DFT results

## Cd1 O3 Zn2 [Cm, no. 8]
PET-OMAD-S (machine-learned potential) results
cell volume per atom: 13.1 Å³/atom